Computed values

Calculations on monoclinic silver copper oxide (AgCuO2) [P21/c, No. 14] with r2SCAN yield a reflectance at 589 nm of 47.18 %, a refractive index at 589 nm of 2.711, an extinction coefficient at 589 nm of 2.599, a refractive index at 193 nm of 1.512 and an extinction coefficient at 193 nm of 1.154. In experiments on MgO3Si (enstatite), the refractive index is 1.66 (at 589 nm, single listed value). With PBEsol, we obtain for MgO3Si post-perovskite [Cmcm, No. 63] a reflectance at 589 nm of 9.168 %, a refractive index at 589 nm of 1.869, an extinction coefficient at 589 nm of 0.000, a refractive index at 193 nm of 2.096 and an extinction coefficient at 193 nm of 0.155. Calculations on monoclinic InNbO8P2 [C2/m, No. 12] (under an applied pressure of 9 GPa) with EV93 (remark: doubtful: the result may have an error that comes from the set-up or the analysis) yield a reflectance at 589 nm of 6.360 %, a refractive index at 589 nm of 1.670 and an extinction coefficient at 589 nm of 0.071. With r2SCAN, we obtain for trigonal As4B3Ga3Sb2 [P3m1, No. 156] a reflectance at 589 nm of 35.14 %, a refractive index at 589 nm of 3.856, an extinction coefficient at 589 nm of 0.445, a refractive index at 193 nm of 1.426 and an extinction coefficient at 193 nm of 2.931. Calculations on In3Ga2AsSb4 [Imm2] with r2SCAN yield a reflectance at 589 nm of 41.06 %, a refractive index at 589 nm of 4.008, an extinction coefficient at 589 nm of 1.457, a refractive index at 193 nm of 0.869 and an extinction coefficient at 193 nm of 2.241. Calculations on monoclinic Ag2BaSSe3Sn [Cm, No. 8] with PBEsol yield a reflectance at 589 nm of 31.08 %, a refractive index at 589 nm of 3.355, an extinction coefficient at 589 nm of 0.712, a refractive index at 193 nm of 1.613 and an extinction coefficient at 193 nm of 2.013. With r2SCAN, we obtain for NbCo2Pb [Fm-3m] (on the lattice of NbCo2Sn) a reflectance at 589 nm of 58.79 %, a refractive index at 589 nm of 5.876, an extinction coefficient at 589 nm of 3.122, a refractive index at 193 nm of 1.768 and an extinction coefficient at 193 nm of 2.519. With TM, we obtain for 1T-PdSe2 a reflectance at 589 nm of 70.69 %, a refractive index at 589 nm of 2.700, an extinction coefficient at 589 nm of 4.812, a refractive index at 193 nm of 1.680 and an extinction coefficient at 193 nm of 0.935.